Computed values

In31IrTe16Se32 (space group Cm), (20-1) surface plane | r2SCAN+rVV10 (remark: may be polar) | surface energy 0.50 J m-2
Zr4CuN2 (space group Cmcm), S_i center | DFT (r2SCAN) | change in the cell's net magnetic moment due to a single sulfur interstitial 0.00 μ_B
La2HfSe5 (space group Pnma) | DFT (r2SCAN) | volume per atom 25.0 Å³ per atom
Sr2NiMoO6 (space group I4/m), (100) surface | HSE06, as a correction to r2SCAN+U+rVV10 (remark: about 0.7 eV less on a face of like energy) | E_vac − E_VBM (HSE06) 6.92 eV | E_vac − E_C (HSE06) 3.51 eV
V2C (space group P-3m1), (01-13) surface | DFT (r2SCAN) | surface energy 3.04 J m-2
Ti2Ge (space group I4/mcm), (101) surface plane | RPBE | ΔE_H (RPBE) -0.94 eV | *OH adsorption energy ΔE from RPBE -1.73 eV | RPBE adsorption energy of H relative to that of OH 0.79 eV
Th2Cu2Sn (space group Cmmm), (041) surface plane | DFT (r2SCAN) | surface energy 1.21 J m-2
La3AlSn3 (space group C2/m) | r2SCAN+rVV10 (remark: the magnetic order is undecided) | magnetic moment 0.07 μ_B/atom
Ti3W(PO4)6 (space group R3) | DFT (r2SCAN) | formation energy -2.65 eV/atom
Ca12V7ReO32 (space group P1) | hybrid DFT (HSE06) | calculated smallest direct band-gap energy E_g,dir 2.15 eV
Bi2SbSe (space group R-3m), (10-11) surface plane | r2SCAN+rVV10 (remark: perhaps lowered by a distortion) | surface energy 0.39 J m-2
LiCrMo2O8 (space group P-1), neutral Cr vacancy, Cr-rich | r2SCAN+U | defect formation enthalpy ΔH_f 8.88 eV
ZrTi2Ni9 (space group R-3m), (0001) surface plane | the study of adsorption in HSE06 (starting from r2SCAN's structures) | O adsorption energy (HSE06) -0.97 eV | N adsorption energy (HSE06) -0.21 eV | E_ads(N) − E_ads(O) (HSE06) 0.751 eV
LaLu15Zr16O56 (space group C2) | DFT (r2SCAN) | volume per atom 15.8 Å³ per atom
Zr3Ti2Ga3 (space group P63/mcm), (21-30) surface | r2SCAN+rVV10 | surface energy 2.23 J m-2
orthorhombic Ca2Si | DFT (r2SCAN) | shear modulus G 24 GPa | Young's modulus 60 GPa